DFT results

Si46N32C26H28 model of a-SiCN:H at 21 at% H, reaction Si-H + HCl → Si-Cl + H2 of one molecule with one Si-H bond, at one 1.49 Å bond picked for a low transition state and for a low product, with the attacked Si bonded to 1 H, 2 N and 1 C, and the leaving H to 1 Si / r2SCAN+rVV10 (remark: not checked against measurements; the glass is a bond-switching model; this glass's gap and easiest reactions may be those of defects) / ΔE(free molecule + empty glass → pre-reaction complex): -0.25 eV
gaseous Sc(NEtMe)2(OH), name: bis(ethylmethylamido)(hydroxo)scandium / ωB97M-V//ωB97X-D3(BJ) (remark: not checked against measurements) / IE_v: 7.60 eV / adiabatic ionization energy (rearranged cation): 6.82 eV / adiabatic electron affinity: 0.16 eV / anion vertical detachment energy: 0.49 eV
a Si vacancy near the interface of nitrided SiO2 on the polar faces of 4H-SiC, 6.4 Å into the 4H-SiC from interface 2, the C face, (000-1), of 4H-SiC against nitrided SiO2, at a site bonded to 4 C / HSE06 (remark: one site in one model; the defect moves or rebonds away from this site; this method missed its lab check) / E(+1/0) − E_V, with E_V of amorphous SiO2: 4.38 eV / E_C − E_t (+1/0, a-SiO2): 3.09 eV / Fermi level above the 4H-SiC VBM at which charge states 0 and -1 have equal formation energy: 2.03 eV / 0/-1 ionization level below the CBM of 4H-SiC: 1.10 eV / E(0/-1) − E_V, with E_V of amorphous SiO2: 4.38 eV / E_C − E_t (0/-1, a-SiO2): 3.09 eV
Zn atom inserted into amorphous Ru80P20, inserted into the largest voids, then relaxed, average over sites / r2SCAN (remark: not checked against measurements; a learned potential made the glass; some hops end in hardly any well) / dissolution energy at the saddle point of the lowest-barrier hop, relative to bulk Zn: 1.78 eV
hydroxylated monoclinic HfO2 (001) facet with 7.6 μ-OH groups per nm², O atom (in C5HF6O2; bonded to C, and to Hf of the surface) of reacted hexafluoroacetylacetone (enol) (split into C5HF6O2 (on Hf) and H (on O)), adsorbed at an areal density of 0.95/nm² / r2SCAN ΔSCF on r2SCAN+rVV10 geometries (remark: its lab check passed, but had no case like this; other products may be lower) / BE(O 1s) relative to E_vac of the surface prior to adsorption (single-line experimental calibration): 537.04 eV / ΔBE(O 1s) vs. the substrate peak: 1.73 eV / initial-state component of the O 1s binding energy shift with respect to the substrate line: 0.99 eV / O 1s core-level shift from the substrate line (final-state part only): 0.74 eV
CoCl2(ads) → CoCl(ads) + Cl(ads) on CoSi2(111) (Si termination, Si precoverage 16.1 nm⁻²), cell cross-section 1.12 nm^2 / r2SCAN+rVV10//rev-vdW-DF2 (remark: the same calculation in rev-vdW-DF2 missed its lab check on clean surfaces' barriers) / transition-state energy relative to the separately adsorbed products: 1.11 eV / transition-state energy relative to the gas-phase reactant: -1.93 eV / difference in gas-referenced transition-state energy between the covered and clean surfaces (covered − clean): 0.75 eV
Ni1 Si1 in Pnma, MnP prototype, b < a < c setting, isotropic in-plane tensile strain in (010), perpendicular direction free to relax / r2SCAN / smallest Si-Si separation at the first maximum of stress, counted over the strain-free crystal's neighbours: 2.63 angstrom / longest Si-Si distance among the unstrained crystal's neighbours, at the first peak of stress: 2.63 angstrom
amorphous In-Ga oxide (In:Ga = 1:2), O atom (bonded to 1 In and 2 Ga; 2.56 Å from the defect) at an O vacancy (charge 0; the missing O was bonded to 1 In and 2 Ga; nearest metals Ga at 1.6 Å, In at 1.7 Å, Ga at 1.9 Å, Ga at 3.0 Å and Ga at 3.4 Å) / HSE06 on r2SCAN geometries (remark: such values missed their lab check; a learned potential made the glass) / ¹⁷O quadrupolar coupling constant C_Q: 4.82 MHz